{"formula": "the reaction Al(Me-amd)(C2H5)* → Al(C2H5)* + Me-amd* on Al-terminated Ni2Al3(10-11)", "case": "Me-amd: N,N'-dimethylacetamidinate", "xc": "rev-vdW-DF2", "remark": "DFT didn't follow the whole path", "stretched Al-N bond length in the TS geometry (bond breaking) [Å]": 2.48, "absolute value of the transition-state imaginary frequency, frozen slab [cm^-1]": 76, "net adsorbate charge at the transition state from Bader analysis [e]": -0.73, "zero-point vibrational energy correction to the forward reaction barrier [eV]": 0.00}
{"formula": "splitting of AlH(N(CH3)3)* into AlH* and N(CH3)3* on the Al/Ru termination of RuAl(110)", "xc": "rev-vdW-DF2", "stretched Al-N bond length in the TS geometry (bond breaking) [Å]": 3.61, "absolute value of the transition-state imaginary frequency, frozen slab [cm^-1]": 84, "net adsorbate charge at the transition state from Bader analysis [e]": 0.72, "zero-point vibrational energy correction to the forward reaction barrier [eV]": -0.10}